First-principles data

Within revPBE, MnFeNiAl [F4̄3m] is found to have a net magnetization of 1.0 μB per atom.
MnCoSi [Pnma] was studied in LDA (VWN), where its net magnetization equals 1.0 μB per atom.